DFT results

reduced-density amorphous InGaZnO4 (ρ = 5.53 g cm⁻³), O atom (bonded to 1 In, 1 Ga and 1 Zn at 1.85 to 2.06 Å), non-defective cell, melt-quench realization 8 / LAK on r²SCAN geometries (remark: such values missed their lab check; a learned potential made the glass) / ¹⁷O NMR quadrupolar coupling parameter C_Q 4.46 MHz